DFT results

* Zr2TaSe4Te2 (space group C2/m): rVV10 ΔH_f -0.92 eV/atom
* rhombohedral Cu₅Si (space group R32, No. 155): SOGGA ΔH_f -0.12 eV/atom
* tetragonal Zr₂PdCu₂ (space group I4/mmm, No. 139): BEEF-vdW ΔH_f -0.28 eV/atom
* tetragonal In₆AlAs₇ (space group I-4m2, No. 119): AM05 (remark: doubtful: it includes the strain energy of another functional's geometry) ΔH_f -0.26 eV/atom
* triclinic ordered ZrTa₀.₅Nb₂.₅Se₆ (space group P1, No. 1): WC (remark: doubtful: it includes the strain energy of another functional's geometry) ΔH_f -0.88 eV/atom
* tetragonal Pd₂PtAl (space group P4/mmm, No. 123): MS-B86bl ΔH_f -0.60 eV/atom
* rhombohedral ordered MgSe₀.₂₅Te₀.₇₅ (space group R3m, No. 160): PET-OMat-S (machine-learned potential) ΔH_f -0.96 eV/atom
* orthorhombic TaTi₃Mo₄ (space group Pmmm, No. 47): AM05 (remark: doubtful: it includes the strain energy of another functional's geometry) ΔH_f -0.06 eV/atom
* orthorhombic MgHg₂S₃ (space group Immm, No. 71): r²SCAN ΔH_f -0.54 eV/atom
* rhombohedral Au₂In₂SnSb (space group R3m, No. 160): BEEF-vdW (remark: doubtful: it includes the strain energy of another functional's geometry) ΔH_f -0.06 eV/atom
* Ba4AsSe2I (space group P2/m): PET-MAD-S 1.6+D3(BJ) (machine-learned potential) ΔH_f -2.11 eV/atom
* monoclinic ordered AgScS₀.₅Se₁.₅ (space group C2, No. 5): GGA-PBEsol ΔH_f -0.97 eV/atom